Computed values

Compound, Space group, Method, Result, lab value
Ru2Ni, #225, DFT-r2SCAN, electronic density of states near the Fermi level (within about 0.2 eV) 1.553 states/eV per atom; mean Fermi speed 3.706 10⁵ m/s, -
α-cobalt, -, DFT-PBE, electronic density of states near the Fermi level (within about 0.2 eV) 0.897 states/eV per atom; mean Fermi speed 3.568 10⁵ m/s; spin polarisation near the Fermi level -65.87 %; maximum local spin moment 1.642 μ_B, "ordered moment 1.72 μB (for Co, 0 K, neutron diffraction)"
WC-type niobium nitride, -, revTPSS, electronic density of states near the Fermi level (within about 0.2 eV) 0.102 states/eV per atom, -
Fe2CoPd, #63, DFT-PBE, electronic density of states near the Fermi level (within about 0.2 eV) 0.707 states/eV per atom; spin polarisation near the Fermi level -58.29 %; maximum local spin moment 2.728 μ_B, -